## Pd<sub>3</sub>La<sub>2</sub>Ge (R-3m)
r²SCAN results
density of states within about 0.2 eV of the Fermi energy: 0.670 states/eV per atom